Computed values

La5Ga2 [C2/c, No. 15], (001) surface, 4.3 Å film
functional: PBEsol
surface energy: 1.04 J/m2

La3AgAl3Ge2 [P-62m], (10-10) surface, 6.3 Å film
functional: HSE03
density of states within about 0.2 eV of the Fermi level: 0.303 states/eV per atom

Rb2OsO4 [I-42m, No. 121], (101) surface, 15.2 Å film
functional: MS1
electron affinity: 2.36 eV

Cs2AgBiI4Br2 [I4/mmm, No. 139]
functional: r2SCAN
volume: 41.9 Å³/atom

Ba2AlTe4 [P21/m]
functional: HSE06
remark: doubtful
density of states within about 0.4 eV of the Fermi level: 0.011 states/eV per atom

LiZnCl3, neutral Cl vacancy (2-fold site) in a sheet, 40-atom cell
functional: LDA
net spin moment of the cell: 1 μB
largest spin moment on one atom: 0.153 μB

BeCdO2 [I-42d, No. 122], (110) surface, 8.2 Å film
functional: r2SCAN
electron affinity: 3.94 eV

CoAg3Cu2 [C2/m, No. 12], (100) surface, 4.1 Å film
functional: PBEsol
density of states within about 0.2 eV of the Fermi level: 0.844 states/eV per atom
spin polarisation near the Fermi level: -60.84 %
largest spin moment on one atom: 1.720 μB

GdMnSi [P4/nmm, No. 129], arsenic incorporated on the silicon sublattice, 1 in 8
functional: HSE06
remark: doubtful: it includes the strain energy of another functional's geometry
substitution energy: -1.02 eV

Ba4TeSe3S4 [Cm, No. 8]
functional: HSE06+D3
volume: 31.4 Å³/atom

Ag6AsPO6 [R3, No. 146]
functional: PBEsol
mean electron mass: 0.96 m_e

LiTaIrAl [F-43m, No. 216]
functional: LDA
birefringence (extraordinary less ordinary index): 0.000

Sr2Au4CuSi3 [P-4m2, No. 115], neutral copper-on-gold antisite (site 1 of 3), 30-atom cell, from the pure elements
functional: PBEsol
defect formation energy: 0.46 eV

Sr2H3NO6 [P-62m, No. 189], silicon incorporated on the nitrogen sublattice, 16.7% Si
functional: LDA
net spin moment of the cell: 0.999 μB
largest spin moment on one atom: 0.040 μB

MgB2GeO6 [R-3, No. 148], neutral missing oxygen atom, 40-atom cell, from the pure elements
functional: LDA
remark: doubtful: it includes the strain energy of another functional's geometry
defect formation energy: 6.12 eV

double perovskite Sr2InSbO6, sulfur incorporated on the oxygen sublattice (site 3 of 3), 1 in 24
functional: SevenNet-0+D3(BJ) (machine-learned potential)
substitution energy: 3.27 eV